Q: What does r2SCAN+rVV10 give for the band of the antisymmetric N-H stretch of weakly hydrogen-bonded NH2 bonded to Si (one mode per cell) at the reacting site after the step N-H* + RuCp2 → N-Ru(C5H5)* + CpH on β-Si3N4(0001) (NH2: 6.0 nm⁻², NH: 6.0 nm⁻²) (1.5 nm² cell) (remark: not checked against measurements; the product may have lower forms)?
A: The IIR per cell (E ⊥ surface) is 13 km/mol.